Computed values

Calculations on TlSeO4 in R32 with r²SCAN yield a minimum Se–O interatomic distance of 1.62 Å and a minimum Tl–O interatomic distance of 2.26 Å. Calculations on CuKP2O6 in C2/c, no. 15 with r²SCAN yield a ⟨V_Bader⟩(K) of 19.6 Å3, a ⟨V_Bader⟩(Cu) of 17.6 Å3, a ⟨V_Bader⟩(P) of 3.0 Å3 and a ⟨V_Bader⟩(O) of 16.4 Å3. With r²SCAN, we obtain for Sn2PdRhSr in P4/nmm, no. 129 an interband contribution to ε2 at 0.5 eV of 77, an interband contribution to ε2 at 0.75 eV of 57, an interband contribution to ε2 at 1 eV of 38, an interband contribution to ε2 at 1.25 eV of 21, an interband contribution to ε2 at 1.5 eV of 13 and an interband contribution to ε2 at 2 eV of 9.6. With r²SCAN, we obtain for yttrium pentaphosphide in P2_1/m, no. 11 a C44 of 40.7 GPa, a C55 of 43.9 GPa, a C66 of 44.0 GPa, a C15 of -16.1 GPa, a C25 of 0.6 GPa and a C35 of -13.3 GPa.